Computed values

Task: estimate the r²SCAN+rVV10 result for the etch step *W + *OH + HF(g) → *W-F + H2O(g) (HF turning OH into H2O; once the site has reacted with 1 HF) on bare (001) surface of monoclinic WO3 (in-plane supercell area: 1.08 nm2).
Answer: Bader charge of the reacting O atom at the transition state -1.20 e, Bader charge of the reacting F atom at the transition state -0.74 e and Bader charge of the reacting H atom at the transition state 0.70 e

Q: What does r²SCAN+rVV10 give for the etch step (*O)3SiCl + Cl2(g) → (*O)2SiCl2 + *OCl (Cl2 breaking the Si-O back bond) on α-cristobalite SiO2(101) surface with a coverage of 4.9 Cl/nm² (lateral cell size: 1.63 nm²) (remark: charges from the smooth valence density)?
A: The Bader charge of the reacting O atom at the transition state is -1.15 e and the Bader charge of the reacting Si atom at the transition state is 3.06 e.

Task: estimate the r²SCAN+rVV10 result for the reaction OH* + N2H4 → NHNH2* + H2O (surface group's replacement) on hydroxylated α-Al2O3(0001), with 15.3 bridging OH per nm² (computational cell spanning 1.37 nm^2) (remark: charges from the smooth valence density).
Answer: Bader charge of the reacting O atom at the transition state -1.44 e, Bader charge of the reacting N atom at the transition state -1.07 e and Bader charge of the reacting H atom at the transition state 0.59 e

Q: What does r²SCAN+rVV10 give for the reaction O-H* + SnMe4 → O-SnMe3* + CH4 (first ligand exchange) on hydroxylated rutile SnO2(110) with terminal OH at 4.7 nm⁻² and bridging OH at 4.7 nm⁻² (1.29 nm² simulation cell) (remark: sensitive to the slab's thickness)?
A: The Bader charge of the reacting O atom at the transition state is -1.27 e, the Bader charge of the reacting H atom at the transition state is 0.44 e, the Bader charge of the reacting Sn atom at the transition state is 1.66 e and the Bader charge of the reacting C atom at the transition state is -0.65 e.

Task: estimate the r²SCAN+rVV10 result for the reaction OMe* + H* → MeOH (ligand's removal by adsorbed hydrogen; following MeOH → OMe* + H*) on clean (111) surface of Pt (1.07 nm² simulation cell) (remark: its electronic state is in doubt).
Answer: Bader charge of the reacting O atom at the transition state -0.94 e and Bader charge of the reacting H atom at the transition state 0.22 e